Crystal	Space group	System	Functional	Result
orthorhombic MoMn2B4	Immm	(100) surface plane, t_film = 6.0 Å	PBEsol	mean distance to the closest neighbouring atom 1.926 angstrom; z_max − z_min of the slab's atomic positions 4.614 angstrom; minimum interatomic distance 1.713 angstrom
NiAg2Al4	I4mm	(100) surface, 5.7 Å film	PBEsol	mean distance to the closest neighbouring atom 2.557 angstrom; minimum interatomic distance 2.389 angstrom